Calculated properties

TaSi2 [P6222], S trapped at a vacancy of Si, S next to 5 Ta and 7 Si by r²SCAN → closest S-Ta contact 2.55 Å, closest S-Si contact 2.66 Å, off-center displacement of S from the vacancy at the nearest ideal Si site 0.06 Å